With DFT (r2SCAN), we obtain for a hydroxyl's H at an O vacancy holding two H (charge +2) in amorphous indium gallium zinc oxide with an atomic ratio of In:Ga:Zn = 2:1:2 (remark: such values missed their lab check, which had only other elements; a learned potential made the glass; some sites aren't minima in HSE06; some sites include a lasting rearrangement of the glass) a ²H C_Q magnitude (mean of 7 sites) of 0.221 MHz, a min. absolute ²H QCC (C_Q, 7 sites) of 0.153 MHz, a maximum magnitude of the ²H quadrupolar coupling constant C_Q over 7 sites of 0.274 MHz and a site-to-site variation in the absolute ²H quadrupole coupling constant C_Q (1σ, 7 sites) of 0.044 MHz.